## double perovskite La$_{2}$MgTiO$_{6}$
RPBE results
high-frequency dielectric constant ε$_{∞}$: 5.14

## Ba2CoWO6 (barium cobalt tungsten oxide) (Fm-3m, no. 225)
HSEsol results
high-frequency dielectric constant ε$_{∞}$: 4.63